[HSE06] germanium (Ge), Pt substitutional (Pt_{Ge}), at the measured lattice, charge -1, spin 1/2, about Cs symmetry, nucleus: Ge with 4 Ge at 2.45 Å, 6.2 Å from the atom with the most spin, mean of 2 alike (remark: sensitive to the k-mesh; rough, as it's sensitive to the k-mesh; the isotropic part lacks core polarization): a_iso(⁷³Ge) = -12.5 MHz, uniaxial part (A∥ − A_iso)/2 of the Ge-73 hyperfine tensor = -2.06 MHz